DFT results

1. thiophene adsorbed on α-quartz SiO2(0001) with 9.7 geminal silanols per nm², coverage 0.70 per nm², intact: RPBE-D3//r²SCAN+rVV10 (remark: the same calculation in r2SCAN+rVV10 missed its lab check) adsorption energy (negative if bound) -0.32 eV